Simulation summary

Q: What does GW (G0W0 from r2SCAN) give for Ca₃N₂ (calcium nitride) (P3̄m1) ((101̄0) in-plane biaxial strain of +2.4%, no out-of-plane cell relaxation)?
A: The calculated Eg^dir is 2.591 eV.
In the lab, unstrained Ca3N2 (α, anti-bixbyite, Ia-3) shows a band gap of 1.55 eV.

Task: estimate the M11 result for K₂HgSiSe₄ (I4̄2m) (uniaxial [001] strain of +1.2%).
Answer: calculated Eg^dir 7.058 eV